DFT-r2SCAN gives monoclinic ZrLa$_{2}$O$_{5}$ (C2/c, No. 15) a mass density of 6.07 g/cm^3 and a cohesive energy (E$_{coh}$) of 7.19 eV/atom. DFT-r2SCAN gives tetragonal AlFe$_{8}$ (I4/mmm, No. 139) a mass density of 7.32 g/cm^3, an energy above the convex hull of competing phases of 28 meV per atom, a cohesive energy (E$_{coh}$) of 4.61 eV/atom and a DOS at E$_{F}$ of 0.62 per eV per atom. DFT-r2SCAN predicts that hexagonal Ta$_{4}$H$_{3}$Se$_{2}$S$_{6}$ (P$\bar{6}$m2, No. 187) has a mass density of 6.85 g/cm^3, an energy above the convex hull of competing phases of 1 meV per atom and a cohesive energy (E$_{coh}$) of 5.10 eV/atom. DFT-r2SCAN gives cinnabar-type mercuric selenide a mass density of 8.34 g/cm^3, an energy above the convex hull of competing phases of -155 meV per atom and a cohesive energy (E$_{coh}$) of 1.76 eV/atom. In experiments on HgSe (F-43m), the cohesive energy is 344 kJ/mol, or 1.78 eV per atom (heats of formation). In experiments on HgSe (cubic, F-43m), the density is 8.21 g/cm³ (298 K). r²SCANh predicts that triclinic In$_{7}$Cu$_{8}$SbSe$_{8}$S$_{8}$ (P1, No. 1) (spin polarisation off) has a mass density of 5.25 g/cm^3. DFT-r2SCAN gives Y4N2Se2S (C2/m) a mass density of 4.75 g/cm^3, an energy above the convex hull of competing phases of -13 meV per atom and a cohesive energy (E$_{coh}$) of 5.95 eV/atom. r²SCAN+rVV10 gives orthorhombic Cu$_{11}$Y$_{3}$ (Immm, No. 71) a mass density of 7.51 g/cm^3, an energy above the convex hull of competing phases of 30 meV per atom, a cohesive energy (E$_{coh}$) of 4.35 eV/atom and a DOS at E$_{F}$ of 0.49 per eV per atom. DFT-r2SCAN gives hexagonal V$_{4}$SiC$_{2}$ (P6$_{3}$/mmc, No. 194) a mass density of 5.47 g/cm^3, an energy above the convex hull of competing phases of 141 meV per atom, a cohesive energy (E$_{coh}$) of 6.04 eV/atom and a DOS at E$_{F}$ of 0.66 per eV per atom.